trigonal Zn6IrEuBa (P3m1) by PBEsol => net spin moment 0.77 μB per atom
orthorhombic Pu (Fddd), (010) plane strained biaxially by +2.4% by r2SCAN => density of states N(E) averaged over approximately EF ± 0.2 eV 2.054 states/eV per atom, Fermi velocity averaged over the Fermi surface 2.485 10⁵ m/s, energy difference ΔE with respect to the unstrained lattice 24.97 meV per atom, avg. in-plane stress (+ = tension) 9.330 GPa
Ge3SiC4 (P-6m2) by HSE06 => calculated Eg^dir 2.282 eV
MnPdSeS3 (Cm), on the lattice of MnNiSeS3 by r2SCAN+rVV10 => density of states N(E) averaged over approximately EF ± 0.2 eV 0.282 states/eV per atom, spin polarisation in the vicinity of the Fermi level -5.92 %, maximum spin magnetic moment on a single atom 2.997 μB